ZrNi2O4 in Fd-3m, no. 227
functional: r2SCAN+U
mass density: 5.70 g/cm^3
energy relative to competing phases: 128 meV per atom

ScAu2Al in Fm-3m
functional: r²SCAN
E_f: -0.73 eV atom⁻¹

NbScN2 in P6_3/mmc, no. 194
functional: r2SCAN+rVV10
K0: 284 GPa

AlSiO3 in P-31m, no. 162
functional: the RPA on the volume (on r2SCAN's orbitals)
RPA atomic volume: 10.83 Å^3/atom

In2GeS in I-42d, no. 122
functional: r²SCAN
magnetic moment: 0.00 Bohr magnetons per atom

CdAg2SiTe3Se in P1, no. 1
functional: r²SCAN
E_f: -0.28 eV atom⁻¹

MnMo2B2 in P4/mbm, no. 127
functional: r²SCAN
volume per atom: 10.7 Å^3/atom

Fe2SrOSe2 in Pmmn, no. 59
functional: r²SCAN
volume per atom: 20.7 Å^3/atom

LiHf2H6 in I4/mmm
functional: r²SCAN
E_f: -0.50 eV atom⁻¹

fluorite-type PtAl2 in Fm-3m, (110) surface
functional: r²SCAN
E_vac − EF: 4.58 eV

Cd2GeSiAs4 in I-4, no. 82
functional: r²SCAN
K0: 65 GPa

CuSr2F6 in Cmce, no. 64
functional: r2SCAN+U
remark: the magnetic order is undecided
maximum magnetic moment on an individual atom: 0.79 Bohr magnetons
magnetization: 0.09 T
energy by which FM order is favored over the best competing order: 0.0 meV per magnetic atom

HgNi2Tm6 in Immm, no. 71
functional: r²SCAN
volume per atom: 23.5 Å^3/atom

AlFe5Si4 in P2_12_12_1, no. 19
functional: r²SCAN
shear modulus G: 113 GPa
Young's modulus E: 285 GPa

TlCr3S5 in C2/m
functional: r²SCAN
remark: the magnetic order is undecided
maximum magnetic moment on an individual atom: 2.75 Bohr magnetons
magnetization: 0.00 T
energy by which FM order is favored over the best competing order: -14 meV per magnetic atom

CrAg6F12 in R-3, no. 148
functional: r²SCAN
mass density: 5.65 g/cm^3
energy relative to competing phases: -9 meV per atom
cohesive energy: 3.30 eV atom⁻¹
total DOS at the Fermi energy: 0.28 per eV per atom

VMgBiO5 in P2_1/c, no. 14
functional: r2SCAN+U
K0: 79 GPa

Pd4Au4Cd in I4/mmm
functional: r²SCAN
shear modulus G: 40 GPa
Young's modulus E: 111 GPa

Rb2LiRuH6 in P-3m1
functional: the RPA on a reaction (on r2SCAN's orbitals, with some energies from r2SCAN)
remark: from its rivals
average H2 desorption energy for complete release (RPA): 0.96 eV per molecule

Mo3Si4 in I4/mmm
functional: r2SCAN+DMFT at 600 K with a fixed double counting
magnetic-ion contribution to the states at the poorer edge of the DMFT gap (0 if there is no gap or a wide band sets it): 0.00 %

CaCuF4 in I4/mcm
functional: r2SCAN+U+rVV10
K0: 92 GPa

ZnCdSeS in R3m, no. 160
functional: AFQMC on cohesion (against r2SCAN+rVV10)
AFQMC correction to the cohesive energy: -0.13 eV atom⁻¹

murashkoite (FeP)
functional: r²SCAN
relative change in magnetic moments Δm/m at ΔV/V = +1%: 3.67 %

Heusler Pd2MnGe in Fm-3m
functional: r²SCAN
shear modulus G: 23 GPa
Young's modulus E: 66 GPa

NdFe6Ga6 in Immm, compare: mixture
functional: RPBE
remark: 4f moments left out
largest magnetic moment on any atom in GGA-RPBE: 2.12 Bohr magnetons

CuBaP in P6_3/mmc, no. 194
functional: r²SCAN
volume per atom: 23.3 Å^3/atom

BaOCNI(111) in Pnma, no. 62
functional: r²SCAN
γ_surf: 0.28 J m-2

CoO2 in I4/m
functional: r²SCAN
maximum magnetic moment on an individual atom: 0.66 Bohr magnetons
magnetization: 0.00 T
energy by which FM order is favored over the best competing order: -3 meV per magnetic atom

AlSm4S2(023) in Cmcm, no. 63
functional: r2SCAN+rVV10
γ_surf: 1.10 J m-2

InF3(11-23) in R-3c, no. 167
functional: r²SCAN
γ_surf: 0.65 J m-2

Pd9Mn2Y in P4/mmm, no. 123
functional: r²SCAN
volume per atom: 15.6 Å^3/atom

LiCaP in Pnma, (111) surface
functional: r²SCAN
γ_surf: 0.94 J m-2